Crystal  Symmetry  Theory  Remark  E_f [eV/atom]
K2TaRuO6  Fm-3m  SevenNet-0 (machine-learned potential)  not the ground state  -1.95
rhombohedral BaIrAs₂  R-3m, rhombohedral  DFT (r2SCAN)  -  -0.79
monoclinic Ba₂SiTe₄  P2₁/m, monoclinic  hybrid DFT (HSE06)  -  -1.25
tetragonal CsCuC₂  P4/mmm, tetragonal  DFT (LDA)  -  0.44
orthorhombic Mg₂Pd₂Ga  Immm, orthorhombic  DFT (r2SCAN)  -  -0.62
BaSrPtZn  R3m  DFT (r2SCAN)  -  -0.63
cubic K₂SnNbO₆  Fm-3m, cubic  MACE-MPA-0 (machine-learned potential)  -  -2.06
cubic Be₅Pd  F-43m, cubic  DFT (r2SCAN)  -  -0.32
Ba3O2Te  P-3m1  DFT-PBEsol  -  -2.19
K2H2S  C2/c  WC  -  -0.65
orthorhombic AlBiO₄  Cmcm, orthorhombic  PBEsol+D3(BJ)  doubtful: it includes the strain energy of another functional's geometry  -1.62
rhombohedral Sr₂PtZn  R3m, rhombohedral  DFT-PBEsol  -  -0.56